DFT-PBEsol run on LaAuGa2Al4 [P4/mmm] finished: volume = 19.1 Å3/atom
hybrid DFT (HSE06) run on RhPd2In3 [P4/mmm] finished: volume = 17.1 Å3/atom
DFT-PBEsol run on SiSn [Imm2] finished: volume = 28.3 Å3/atom
PET-MAD-S 1.6 (machine-learned potential) run on Al2SnSe [I-42d], ε_biax = +1% in the (110) plane finished: volume = 27.1 Å3/atom